Calculations on Cu6BiPS8 (F-43m) with PET-OMat-S (machine-learned potential) yield a Hill shear modulus of 18.52 GPa, a Hill Young's modulus E$_H$ of 50.85 GPa, a highest zone-center phonon frequency of the computed cell of 335.0 cm-1, an alloy formation enthalpy from the P-43m parent compounds Cu$_3$BiS$_4$ and Cu$_3$PS$_4$ of 46.01 meV per atom, a Poisson's ratio ν$_H$ in the Hill approximation of 0.372 and a polycrystalline longitudinal elastic wave velocity v$_l$ of 4.377 km/s. Calculations on a neutral Ba-on-Hg antisite in BaSrHgSn (F-43m) (32-atom cell) with r²SCAN+rVV10 (remark: doubtful: the moment doesn't fit the electron count, so bands are partly filled on this k-mesh) yield a total spin magnetic moment of the cell of 0.517 Bohr magnetons and a highest spin magnetic moment among all atomic sites of 0.063 Bohr magnetons. With r2SCAN, we obtain for carbon substituting for nitrogen (site 3 of 3) in Ga$_2$NAs (Pm, no. 6) (on 1 of 6 sublattice sites) a DOS near E$_F$ (about ±0.4 eV) of 0.093 states/eV per atom. With LDA, we obtain for Y$_3$Sc$_5$C$_2$N$_2$S$_4$ (Cm, no. 8) (remark: doubtful: it includes the strain energy of another functional's geometry) an alloy formation enthalpy from the P2/m parent compounds Y$_4$CNS$_2$ and Sc$_4$CNS$_2$ of 37.93 meV per atom. Calculations on Nb$_4$Co$_3$ (P6/mmm, no. 191) with HISS yield a theoretical E$_{gap}$ of 0.00 eV. Calculations on neutral interstitial strontium in Sr$_2$V$_2$O$_7$ (P-1, no. 2) (44-atom supercell, referenced to the pure elements) with r²SCAN+D3(BJ) (remark: doubtful: it includes the strain energy of another functional's geometry) yield a formation energy of -0.96 eV. Calculations on the (11-20) SrZn$_2$F$_6$ surface (P-31m, no. 162) (10.6 Å slab) with HISS yield an ionization potential (IP) of 10.13 eV. Calculations on a neutral magnesium vacancy in Rb$_2$MgCl$_2$Br$_2$ (I4/mmm, no. 139) (35-atom supercell, referenced to the pure elements) with PBEsol+D3 (remark: doubtful: it includes the strain energy of another functional's geometry) yield a formation energy of 7.10 eV. Calculations on antimony substituting for silicon (6-fold site) in TiTaSi (P31m, no. 157) (on 1 of 9 sublattice sites) with PBEsol (remark: doubtful: the average over energy may be far from the value at the Fermi level itself, and can even change the other way) yield a DOS near E$_F$ (about ±0.4 eV) of 0.787 states/eV per atom. Calculations on the (11-20) Co$_2$AgAl surface (P3m1, no. 156) (5.4 Å slab) with HSE06 yield a net magnetization of 0.94 μB/atom. Calculations on Zr$_2$IrZn (P2$_1$/m, no. 11) with SG4 (remark: doubtful: it includes the strain energy of another functional's geometry) yield a ΔE$_f$ of -0.60 eV per atom. Calculations on BaBF$_5$ (Pmn2$_1$, no. 31) with PET-MAD-S 1.6 (machine-learned potential) yield a ΔE$_f$ of -3.69 eV per atom. With HSEsol, we obtain for Cu$_2$SnCl$_6$ (R-3, no. 148) a theoretical E$_{gap}$ of 2.26 eV. Calculations on tin substituting for aluminum in Nb$_2$Cr$_3$Al (R-3m, no. 166) (on 1 of 4 sublattice sites) with r2SCAN yield a length of lattice vector a of 4.843 Å, a c lattice constant of 12.76 Å, an average distance from the impurity site to the 12 nearest atoms of 2.747 Å and an atomic volume change ΔΩ/Ω$_0$ of 1.964 %. Calculations on Se_Sn^{×} in Ag2CuSnSe4 (I-42m) (32-atom cell, from the pure elements) with r2SCAN yield a formation energy of 2.41 eV. Calculations on the (100) GeSi$_2$ surface (P2$_1$/m, no. 11) (11.0-Å-thick slab passivated with hydrogen) with PBEsol yield an EA of 3.77 eV. Calculations on the (001) Cu$_8$Sn surface (I4/mmm, no. 139) (7.4 Å slab) with r2SCAN yield a surface energy γ of 1.38 J m-2. With r2SCAN, we obtain for In$_3$Ga$_3$P$_5$As (Pm, no. 6) a theoretical largest energy gap near the Fermi level of 0.832 eV and a theoretical HOMO-LUMO gap of 0.832 eV. With optB86b-vdW, we obtain for Ta3Ir3RuAl (I4/mmm) (remark: doubtful: it includes the strain energy of another functional's geometry) an alloy formation enthalpy from the P4/mmm parent compounds Ta$_3$Ru$_4$Al and Ta$_3$Ir$_4$Al of 23.51 meV per atom. With vdW-DF-C09, we obtain for the (11-20) ordered ZrSb$_{0.5}$As$_{0.25}$P$_{0.25}$ surface (P-3m1, no. 164) (9.6 Å slab) a DOS near E$_F$ (about ±0.2 eV) of 0.490 states/eV per atom. With HSE06, we obtain for SrAgAl6 (P4/mmm) a volume of 20.8 Å³/atom. With r2SCAN, we obtain for Ag$_2$CrO$_2$ (P-3m1, no. 164) a net magnetization of 0.55 μB/atom. With LDA, we obtain for Sc$_5$GeTe$_4$ (I4/m, no. 87) a DOS near E$_F$ (about ±0.2 eV) of 0.639 states/eV per atom. Calculations on the (10-10) CoGa$_2$Al$_6$ surface (P-62m, no. 189) (5.9 Å slab) with LDA yield a theoretical E$_{gap}$ of 0.00 eV. Calculations on In$_4$FeRu$_3$Ga$_4$ (Imm2, no. 44) with r2SCAN yield a theoretical E$_{gap}$ of 0.00 eV. With PBEsol, we obtain for CaPd4Zn2 (I4/mmm) a volume of 16.1 Å³/atom. Calculations on the (100) surface of AgCu3 (P4/nmm) (4.1 Å film) with SG4 (remark: doubtful: it includes the strain energy of another functional's geometry) yield a surface energy γ of 1.67 J m-2. With r2SCAN, we obtain for Ti$_5$Ni$_4$P$_4$ (P-1, no. 2) a length of lattice vector a of 3.486 Å, a lattice parameter b of 7.104 Å and a c lattice constant of 7.104 Å. With r2SCAN, we obtain for the (110) Sc$_4$ZrCu$_5$ surface (P4/mmm, no. 123) (9.0 Å slab) an average nearest-neighbor distance ⟨d$_{NN}$⟩ of 2.651 Å, a slab thickness d between the centres of the outermost atoms of 7.144 Å and a shortest interatomic contact of 2.637 Å. With r2SCAN, we obtain for a neutral Ca vacancy (8-fold site) in Ca4Ag3Ge (R-3m) (32-atom cell) a DOS near E$_F$ (about ±0.4 eV) of 0.412 states/eV per atom. Calculations on the (100) WMo$_2$O$_6$ surface (P4$_2$/mnm, no. 136) (4.9 Å slab) with PBEsol yield a DOS near E$_F$ (about ±0.2 eV) of 0.539 states/eV per atom. With HSE06, we obtain for the (11-20) ZnHfN$_2$ surface (P3m1, no. 156) (6.5 Å slab) an ionization potential (IP) of 4.94 eV.